Calculated properties

V3W6Cr2 (C2/m), (110) surface, 12.7 Å film / N12 / work function 4.26 eV
Ta<sub>3</sub>WRu<sub>2</sub> (0 0 1) (Imma), film 20.1 angstroms in thickness / DFT-HSE06 / work function 4.87 eV
AuInSb (11-20) (P3m1), film 8.1 angstroms in thickness / DFT-r2SCAN / mean distance to the nearest neighbour 2.760 Å / distance between the film's outermost nuclei 6.033 Å / shortest distance between two atoms 2.715 Å
Ta<sub>3</sub>Nb<sub>3</sub>W<sub>2</sub>C<sub>4</sub> (P3m1), neutral Ta vacancy (site 2 of 3), 48-atom host supercell / BEEF-vdW / density of states within about 0.4 eV of the Fermi level 0.445 states/eV per atom
Zn<sub>5</sub>In<sub>2</sub>Te<sub>6</sub>Se<sub>2</sub> (Cm) / DFT-HSE06 / formation energy -0.60 eV/atom
Ca<sub>2</sub>Au<sub>3</sub>Al<sub>4</sub>Si<sub>2</sub> (Cmmm) / DFT-PBEsol / density of states within about 0.4 eV of the Fermi level 0.324 states/eV per atom
Cu2InAlS4 (Fmm2) / DFT-HSE06 (remark: doubtful: a label or description may not fit the structure that was computed) / lattice constant a 7.668 Å / lattice constant b 7.664 Å
manganese(II) sulfide (I-4m2), Fe incorporated on the Mn sublattice, 1/16 substitution / DFT-r2SCAN / net spin moment of the cell 1 μB / largest spin moment on one atom 4.267 μB
AgCuZn<sub>2</sub> (1 0 0) (I-4m2), film 3.7 angstroms in thickness / DFT-HSE06 / calculated band gap 0.00 eV
V<sub>4</sub>Cr<sub>5</sub> (C2/m) / DFT-r2SCAN / volume 12.0 Å³/atom
ScCu<sub>6</sub>O<sub>8</sub> (Fm-3m), neutral Sc vacancy, 60-atom host supercell / HISS / density of states within about 0.4 eV of the Fermi level 0.344 states/eV per atom
WMo<sub>4</sub>Rh<sub>5</sub> (P4/mmm), Hf incorporated on the Mo sublattice (site 2 of 2), with 25% hafnium / DFT-r2SCAN / lattice constant a 2.775 Å / mean distance from the doped site to its 12 nearest neighbours 2.827 Å / change in volume per atom 2.980 %